Computed values

1. (O2)_i in a-InZnO (In:Zn = 1:1), Fermi level at the conduction band minimum, against O2 gas: DD-PBE0 (remark: a learned potential made the glass; not checked against measurements, and a related check on crystals missed; without dispersion) standard deviation σ of ΔEf(q = 0) over sites adjoining voids 0.38 eV